| crystal | space group | theory | result |
|---|---|---|---|
| Al3 Co4 Cu1 | R-3m | r²SCAN | density of states N(E) averaged over approximately EF ± 0.2 eV 0.557 states/eV per atom |
| Mg2 Mn1 Sc2 | I4/mmm | PET-OMat-S (machine-learned potential) | shear modulus (VRH average) 26.88 GPa; isotropic Young's modulus in the Voigt–Reuss–Hill (VRH) scheme 67.90 GPa; C11 96.45 GPa; C12 35.80 GPa; C13 36.74 GPa; C33 47.30 GPa |